Calculated properties

polar orthorhombic (Pca21) Hf₀.₇₅Zr₀.₂₅O₂ with Al on 12.5% of the cation sites and compensating vacancies on 3.12% of the O sites (zero stress, single Hf₂₁Zr₇Al₄O₆₂ SQS, single domain, axis 1 ∥ long axis, axis 3 ∥ P (fluorite reference)) was studied in DFT (LDA) (remark: not checked against measurements), where its piezoelectric strain coefficient d33,f of a laterally clamped film, along c equals -6.80 pm/V.

AlN (wurtzite), Mg content 8.33% and Ti content 8.33% of cation sites ((0001) monodomain film, in-plane biaxial strain -3%, a single quasi-random Al₄₀Mg₄Ti₄N₄₈ configuration) was studied in DFT-PBEsol (remark: the same calculation in r2SCAN+rVV10 missed its lab check), where its effective piezoelectric coefficient d33,f of a clamped film along the film normal equals 3.36 pm/V.

Zr-doped wurtzite AlN with Zr on 6.25% of cation sites and charge-compensating vacancies on 2.08% of cation sites ((0001) monodomain film, in-plane biaxial strain -3%, a single quasi-random Al₄₄Zr₃N₄₈ configuration) was studied in DFT (LDA) (remark: the same calculation in r2SCAN+rVV10 missed its lab check), where its effective piezoelectric coefficient d33,f of a clamped film along the film normal equals 6.43 pm/V.

AlN (wurtzite), Zn content 8.33% and Hf content 8.33% of cation sites ((0001) monodomain film, in-plane biaxial strain -3%, a single quasi-random Al₄₀Zn₄Hf₄N₄₈ configuration) was studied in DFT (r2SCAN) (remark: the same calculation in r2SCAN+rVV10 missed its lab check), where its effective piezoelectric coefficient d33,f of a clamped film along the film normal equals 2.97 pm/V.